{"compound": "amorphous InGaZnO4 (cooled at 270 K/ps)", "system": "In atom (bonded to 6 O at 2.10 to 2.45 Å), defect-free, quenched sample 6", "method": "HSE06 on r2SCAN geometries", "remark": "such values missed their lab check, which had only other elements; a learned potential made the glass", "quadrupole coupling C_Q of ¹¹⁵In [MHz]": -253}